crystal; symmetry; functional; remark; heat of formation [eV/atom]
ordered Hg₀.₂₅Zn₀.₇₅Se₀.₇₅Te₀.₂₅; #6; r²SCAN; -; -0.60
Hf₂Ti₂SnS₁₀; #12; SOGGA; doubtful: it includes the strain energy of another functional's geometry; -1.21
SrLa₄; #139; GGA-PBEsol; -; 0.05
Ba₂MgAsSb; #36; r2SCAN+rVV10+SOC; doubtful: it includes the strain energy of another functional's geometry; -1.20
rubidium aluminate; #122; SevenNet-l3i5 (machine-learned potential); -; -2.55
Hf₆ZrNbN₈; #156; vdW-DF-C09; doubtful: it includes the strain energy of another functional's geometry; -2.13
MnAu₈Cu₂; #12; vdW-DF2; doubtful: it includes the strain energy of another functional's geometry; 0.17
ordered CsAuI₀.₇₅Br₂.₂₅; #38; r²SCAN; -; -1.12